Simulation summary

Task: estimate the r²SCAN+SOC result for RbNa2AuO2 (010) (space group Pnnm, No. 58) (10.1 Å thick).
Answer: E_vac − E_VBM 2.4 eV

Task: estimate the vdW-DF-cx result for Ta2Se (space group P4/nmm, No. 129).
Answer: DOS near E_F (about ±0.4 eV) 0.578 states/eV per atom

Task: estimate the r2SCAN result for CaAs2 (001) (space group Pnma, No. 62) (15.5 Å thick).
Answer: surface energy per unit area 0.7 J/m^2

Task: estimate the PBE0 result for K incorporated on the Rb sublattice (site 1 of 2) in RbSe (space group P31m, No. 157) (sublattice concentration 1/18).
Answer: theoretical largest eigenvalue gap in the neighborhood of the Fermi level 2.678 eV and theoretical highest occupied to lowest unoccupied eigenvalue gap 2.678 eV

Q: What does HSEsol give for BaCaCdPAs (100) (space group Cmc2_1, No. 36) (8.7 Å thick)?
A: The theoretical band-gap energy is 1.3 eV.

Task: estimate the HSEsol result for neutral interstitial S in FrCu3S2 (space group P-3m1, No. 164) (cell size N_atoms = 36).
Answer: theoretical largest eigenvalue gap in the neighborhood of the Fermi level 1.907 eV and theoretical highest occupied to lowest unoccupied eigenvalue gap 0.742 eV

Task: estimate the rMS-RPBEl result for BaPtAl2 (11-20) (space group R3m, No. 160) (4.4 Å thick) (remark: doubtful: it includes the strain energy of another functional's geometry).
Answer: surface energy per unit area 0.8 J/m^2

Task: estimate the optPBE-vdW result for a neutral Zr-on-Ge antisite defect in ZrGe2Si3N8 (space group Imm2, No. 44) (cell size N_atoms = 28).
Answer: theoretical largest eigenvalue gap in the neighborhood of the Fermi level 1.951 eV and theoretical highest occupied to lowest unoccupied eigenvalue gap 1.951 eV

Q: What does HSE06 give for Cs incorporated on the K sublattice (next to 6 Bi and 8 K) in K5AuBi2 (space group R-3m, No. 166) (sublattice concentration 1/20)?
A: The theoretical largest eigenvalue gap in the neighborhood of the Fermi level is 0.791 eV and the theoretical highest occupied to lowest unoccupied eigenvalue gap is 0.791 eV.

Q: What does PBEsol give for Ag2SnTiS4 (110) (space group Pmn2_1, No. 31) (10.5 Å thick)?
A: The electron affinity (EA) is 4.2 eV.

Q: What does r2SCAN give for a neutral H interstitial in O3-NaTiS2 (space group R-3m) (28-atom cell)?
A: The DOS near E_F (about ±0.4 eV) is 0.519 states/eV per atom.

Q: What does HISS give for CaIrB (100) (space group C2/m, No. 12) (10.5 Å thick)?
A: The DOS near E_F (about ±0.2 eV) is 0.240 states/eV per atom.

Task: estimate the r2SCAN result for MgPbSe2 (space group R3m, No. 160).
Answer: hole effective mass m_h* harmonically averaged over directions 0.399 m₀

Q: What does PET-OMat-S (machine-learned potential) give for Ni3Au2CuSn6 (space group P-3m1) (remark: without LO-TO splitting)?
A: The highest Γ-point phonon frequency is 242 cm-1.

Q: What does mTASK give for Na4Cd4AsP3 (space group P-43m)?
A: The hole effective mass m_h* harmonically averaged over directions is 0.220 m₀.

Q: What does vdW-DF-cx give for ordered In0.5Ga0.5P (11-20) (space group P3m1, No. 156) (8.0 Å thick) (remark: doubtful: it includes the strain energy of another functional's geometry)?
A: The surface energy per unit area is 0.7 J/m^2.

Task: estimate the HSE06 result for the (11-20) surface of FeNi6 (space group R-3) (9.8 Å film).
Answer: theoretical band-gap energy 0.0 eV

Q: What does v2-sregTM give for a neutral interstitial O atom in ScPd6Sn2 (space group P-62m, No. 189) (cell size N_atoms = 27)?
A: The DOS near E_F (about ±0.4 eV) is 0.346 states/eV per atom.

Task: estimate the HSE06+D3(BJ) result for an atomically thin sheet of MgPt3O8 (space group R-3m, No. 166) (layer number N = 1) (remark: doubtful).
Answer: E_vac − E_F 8.1 eV

Task: estimate the PBEsol result for Co8Fe3Ru3Ni2 (space group Fmm2, No. 42).
Answer: cell volume per atom 11 A^3/atom

Q: What does r²SCAN+SOC give for the (110) surface of PdAl4Si (space group I41/amd) (6.3 Å film)?
A: The E_vac − E_F is 4.5 eV.

Task: estimate the r2SCAN result for Sn4Cd4S4Te3Se (space group Fmm2, No. 42).
Answer: cell volume per atom 26 A^3/atom

Task: estimate the MACE-MPA-0 (machine-learned potential) result for I substituting for Te in KHgTlTe (space group F-43m) (1 in 8).
Answer: substitution energy -0.6 eV

Q: What does MACE-MPA-0 (machine-learned potential) give for Heusler Co2FeGe?
A: The cell volume per atom is 12 A^3/atom.